## T-phase (P42/nmc) HfO2 (101) film with 5 layers of metal ions and vacuum on both sides, indexed on a 3.6 × 3.6 × 5.2 Å cell, with 2 × (O replaced by 2 F) on each face per 45 Å² cell
PBEsol on r²SCAN+rVV10 geometries results
remark: not checked against measurements; the bare film is only metastable; it may have no barrier to the lower form; only metastable
oxygen-to-fluorine substitution energy of the bare film per O replaced by 2 F (reactant HF, byproduct H2O, negative if favorable): -2.018 eV

## T-phase (P42/nmc) Hf0.5Zr0.5O2 (100) film with 8 layers of metal ions and vacuum on both sides, indexed on a 3.6 × 3.6 × 5.2 Å cell, Hf and Zr in alternate planes, with 1 × (O replaced by 2 Cl) on each face per 37 Å² cell
r²SCAN on r²SCAN+rVV10 geometries results
remark: not checked against measurements; the bare film is only metastable
oxygen-to-chlorine substitution energy of the bare film per O replaced by 2 Cl (reactant HCl, byproduct H2O, negative if favorable): -2.635 eV